PBE predicts that ordered W0.5Mo0.5Si2 (C2/m) ((001) in-plane biaxial strain of -1%) has a density of states within about 0.2 eV of the Fermi level of 0.084 states/eV per atom.
PBE gives ordered Zr0.5Ti0.5Si0.5Ge0.5 (Pmmm) (+3% axial strain in the [001] direction) a density of states within about 0.2 eV of the Fermi level of 0.514 states/eV per atom, a mean Fermi velocity of 3.519 10⁵ m/s, an energy relative to the unstrained cell of 3.289 meV/atom and a uniaxial stress, positive in tension of 2.066 GPa.
revPBE gives Tl (Im-3m) a density of states within about 0.2 eV of the Fermi level of 0.536 states/eV per atom, a mean Fermi velocity of 11.02 10⁵ m/s, a Drude plasma energy (mean over directions) of 7.554 eV and a resistivity times mean free path, ρλ (mean over directions) of 10.46 10⁻¹⁶ Ω m².
PBE predicts that L21 AlFe2V (under biaxial strain of +2% in the (110) plane, other dimensions fixed) has a mean distance to the nearest neighbour of 2.491 Å, a shortest distance from Fe to its first shell of neighbours of 2.490 Å and a longest distance from Fe to its first shell of neighbours of 2.529 Å.
PBEsol gives Fe (Fm-3m) (remark: doubtful) a bulk modulus of 316 GPa. Measurements on Fe (Im-3m) find a bulk modulus of 170 GPa (293 K).
AM05 predicts that layered perovskite Nb2LaLiO7 (I-4m2) (remark: doubtful: it includes the strain energy of another functional's geometry) has an energy of formation of -2.98 eV per atom.
PBE predicts that PtTiSi (F-43m) has a lattice constant a of 5.897 Å, a density of 8.781 g/cm³, a mean distance to the nearest neighbour of 2.553 Å, a shortest distance from Pt to its first shell of neighbours of 2.553 Å and a longest distance from Pt to its first shell of neighbours of 2.553 Å.
r2SCAN predicts that a 2D form of HfSrTe6 (remark: doubtful) has a work function of 5.18 eV.
MS2 predicts that NbTiCa2O6 (P4/mmm) has a density of states within about 0.2 eV of the Fermi level of 0.198 states/eV per atom.
PBE+D3(BJ) gives Pt2HfSe6 (P-3m1) (-1% axial strain in the [1-100] direction) a volume of 21.4 Å³ per atom.
PBE gives ReCr3Si4 (R3) (remark: doubtful) a volume of 12.6 Å³ per atom.
PET-OMat-S (machine-learned potential) gives Sc3InAlN5 (Imm2) (+1.5% biaxial strain in the (001) plane) an energy relative to the unstrained cell of 6.760 meV/atom and a mean in-plane stress, positive in tension of 6.225 GPa.